DFT results

Compound & Symmetry & Theory & S-wave velocity of the polycrystalline material [km/s] & Debye temperature derived from elastic moduli [K] \\
\hline
MgScInS$_4$ & Imma & DFT-PBEsol & 2.787 & 335.3 \\